Computed values

* LaYCo in Immm, No. 71, +0.8% uniaxial strain along [100]: DFT-PBEsol (remark: without LO-TO splitting) highest-frequency Γ mode without LO–TO splitting 187 1/cm
* ZnPbP<sub>2</sub> in I-42d, No. 122, +3% biaxial strain in the (001) plane: DFT (LDA) (remark: without LO-TO splitting) highest-frequency Γ mode without LO–TO splitting 333 1/cm
* Hf<sub>4</sub>RuAl in I422, No. 97: DFT (r2SCAN) (remark: without LO-TO splitting) highest-frequency Γ mode without LO–TO splitting 350 1/cm
* YSeO<sub>3</sub>F in P2<sub>1</sub>/m, No. 11, -0.75% uniaxial strain along [100]: DFT-PBEsol (remark: without LO-TO splitting) highest-frequency Γ mode without LO–TO splitting 838 1/cm